When CuGe13Si17P [Pm, no. 6] is calculated with r2SCAN meta-GGA, the silicon 3p occupation number per atom is 2.7, the EF-referenced center of mass of the occupied Si 3p partial DOS is -4.27 eV, the phosphorus 3p occupation number per atom is 3.9 and the EF-referenced center of mass of the occupied P 3p partial DOS is -3.71 eV. We ran r2SCAN meta-GGA on Na3PaF7 [Cm] and found that its protactinium 6d occupation number per atom is 1.2, its VBM-referenced center of mass of the occupied Pa 6d partial DOS is -7.43 eV, its protactinium 5f occupation number per atom is 1.7, its VBM-referenced center of mass of the occupied Pa 5f partial DOS is -2.68 eV, its fluorine 2p occupation number per atom is 5.6 and its VBM-referenced center of mass of the occupied F 2p partial DOS is -6.50 eV.